| Crystal | Space group | System | Theory | Remark | Result |
|---|---|---|---|---|---|
| amorphous In-Ga-Zn oxide (In:Ga:Zn = 10:1:1) | - | In atom (bonded to 5 O at 2.11 to 2.21 Å), defect-free, quenched sample 4 | LAK on r²SCAN geometries | such values missed their lab check, which had only other elements; a learned potential made the glass; the sign means little, as η is near 1 | nuclear quadrupole interaction constant C_Q(¹¹⁵In) 245 MHz |
| Cu | No. 225 | slip by 1/6[11-2] on (111), under 2% compressive biaxial strain in the plane | PBEsol on r²SCAN geometries | not checked against measurements | unstable stacking energy, atoms relaxed only perpendicular to the fault plane 173 mJ/m²; GSFE at full slip (normal relaxation only) 40.4 mJ/m² |
| adsorbate-free Ru (0001) facet | - | surface Ru atom (bonded to 9 Ru, and to C of the adsorbate; level with the adsorbate-free surface's top heavy atom; one of 4 alike) beside intact adsorbed PhSH, coverage 0.99 per nm² | PBEsol ΔSCF on r²SCAN+rVV10 geometries | its lab check passed, but had no case like this; at best metastable, as a reacted form is lower | Ru 3d5/2 core-level binding energy relative to E_F (calibrated against one experimental peak) 279.76 eV; Ru 3d5/2 BE shift from the substrate signal -0.23 eV |
| amorphous mixed oxide of indium, gallium and zinc in the atomic proportions 1:2:1 | - | O atom (bonded to 2 Ga and 1 Zn; 3.98 Å from the defect) at an O vacancy holding one H (charge -1; as H on metal; the missing O was bonded to 3 Ga; nearest metals In at 1.6 Å, Zn at 1.7 Å, In at 2.6 Å, Ga at 2.7 Å and Zn at 3.9 Å) | HSE06 on r²SCAN geometries | such values missed their lab check; a learned potential made the glass; metals trap two of the electrons, and in HSE06 such forms are almost never as stable as charge +1 | ¹⁷O quadrupole coupling C_Q (eQV_zz/h) 5.97 MHz |
| polar orthorhombic HfO₂ | No. 29 | Hf-site Na (NaHf) | r²SCAN with HSE06 band edges + a polaron self-interaction correction | a charge may not be stable; the host's gap may be too narrow; the carriers probably lie mostly on the host's atoms | (-2/-3) level relative to the valence band maximum 1.48 eV; (-2/-3) level's depth below the conduction band minimum 4.60 eV |
| zinc-blende SiGe | No. 216 | Ni at an interstitial site (Niᵢ), an ordered alloy, charge 0, atom: Si with 1 Ni at 2.30 Å and 4 Ge at 2.39 to 2.46 Å, 2.3 Å from the defect | HSE06 ΔSCF on r²SCAN geometries | such values missed their lab check; one k-point can split like atoms by about 0.3 eV; the frozen core may make Si's shifts 10 to 20% too large | Si 2p core-level shift (CLS) referenced to the ideal bulk crystal -0.05 eV |
| adsorbed platinum cluster of 4 atoms on clean GaN(101̄0) | - | lowest form found, unreacted with the surface | rev-vdW-DF2 | the same calculation in r2SCAN+rVV10 missed its lab check | E_b = [n E_adatom/slab − E_cluster/slab − (n − 1) E_slab]/n 0.67 eV; energy to remove one atom from the cluster as an isolated adatom 1.24 eV; E_f/atom, referenced to the bulk metal 1.20 eV; E_2 + E_2 − E_N (adsorbed clusters, N the total number of atoms) 1.79 eV |
| the gas-phase ion-pair formation e⁻ + GaCpMe → GaMe⁺ + Cp⁻ + e⁻ | - | - | r²SCAN-D4//ωB97X-D3(BJ) | not checked against measurements | E_th (thermochemical, 0 K) 7.40 eV |
| rutile SnO2 | P42/mnm | interstitial O, in its lowest form at each charge | DD-r²SCAN | not checked against measurements | (+2/+1) level relative to the valence band maximum 0.70 eV; dε(+2/+1)/dP, referenced to the VBM 5 meV/GPa; linear pressure coefficient of E_CBM − ε(+2/+1) 48 meV/GPa |
| amorphous indium zinc oxide with an atomic In:Zn ratio of 5:1 | - | O atom (bonded to 3 In; 3.49 Å from the defect) at an O vacancy (charge +2; the missing O was bonded to 3 In and 1 Zn; nearest metals Zn at 2.5 Å, In at 2.6 Å, In at 2.7 Å, In at 2.7 Å and In at 3.0 Å) | LAK on r²SCAN geometries | such values missed their lab check; a learned potential made the glass | ¹⁷O quadrupole coupling C_Q (eQV_zz/h) 3.81 MHz |
| aqueous Hf(OH)₃-OHf(OH)₃ + F⁻ reaction (Hf–O cleavage, HfO₂ cluster model) | - | 1 further explicit water, etchant at 1 mol/L, a path on which the metal first binds the new group | ωB97M-V/SMD//B3LYP-D4 | this method missed its lab check; includes the metal's uptake of water; the metal may hold too few waters; with so few waters the separated reactants lie too high, so the etchant seems too reactive; forms with a further bridge, which can be much lower, were left out | electronic energy of the product complex relative to the isolated reactants -111.4 kJ/mol |
| aqueous cleavage of the Ge-Si bond of Ge(OSiH3)(SiH3)2-SiH3 (a cluster model of SiGe under its native oxide) by HF | - | 3 further explicit waters, etchant at 1 mol/L, direct path with no adduct | r²SCAN-D4/SMD//B3LYP-D4 | this method missed its lab check | Gibbs energy change ΔG for forming the prereaction complex from the separated reactants at 25 °C 30.0 kJ/mol; relative Gibbs energy of the TS at 25 °C (Ge-F formation, Ge-Si cleavage and 3 H transfers, separated reactants = 0) 150.5 kJ/mol; G(product complex) − G(separated reactants) at 25 °C 9.8 kJ/mol |